{"compound": "Cs2K2TiO4", "space_group": "No. 121", "method": "at 1064 nm, r2SCAN carried to HSE06's gap by Miller's rule", "largest d for like polarisations at 1064 nm [pm/V]": 0.08, "powder's d at 1064 nm [pm/V]": 0.06, "phase-matched d²/n³ at 1064 nm [pm²/V²]": 0.001, "phase-matched effective d at 1064 nm in the best direction [pm/V]": 0.06}
{"compound": "KH2PO3S", "space_group": "No. 8", "method": "at 1064 nm, r2SCAN carried to HSE06's gap by Miller's rule", "largest d for like polarisations at 1064 nm [pm/V]": 2.44, "powder's d at 1064 nm [pm/V]": 1.32, "phase-matched d²/n³ at 1064 nm [pm²/V²]": 0.387, "phase-matched effective d at 1064 nm in the best direction [pm/V]": 1.23}